CdNi$_2$Cl$_6$ (P-31m, No. 162) by r2SCAN+U+rVV10 => electron density of states mass 30 m_e, effective density of conduction states at 300 K 4.1e+21 per cm³, distance to the next conduction band of its spin 0.00 eV, hole mass 3.7 m_e, hole density of states mass 7.5 m_e, effective density of valence states at 300 K 5.1e+20 per cm³